Computed values

According to DFT-r2SCAN, an O atom (bonded to 2 In and 2 Zn at 1.94 to 2.14 Å) in amorphous 1:1:2 indium-gallium-zinc oxide (sample 3, generated by quenching, no defect introduced) (remark: such values missed their lab check; a learned potential made the glass) has a quadrupole coupling C_Q of ¹⁷O of 2.65 MHz and a field-gradient asymmetry η of 0.78.
At the HISS level, a Pd substitutional (Pd_Si) in diamond cubic Si (total magnetic moment 1 μB for q = +1 and 0 μB for q = 0) (remark: the spin is unsure; a lower electronic state was found; such values missed their lab check) shows a relaxation energy (charge +1, from the geometry of charge 0) of 0.20 eV, a Huang Rhys factor (charge +1, from the geometry of charge 0) of 14, an effective phonon energy (charge +1, along the +1/0 configuration coordinate) of 15 meV, a relaxation energy (charge 0, from the geometry of charge +1) of 0.21 eV, a Huang Rhys factor (charge 0, from the geometry of charge +1) of 11 and an effective phonon energy (charge 0, along the +1/0 configuration coordinate) of 19 meV.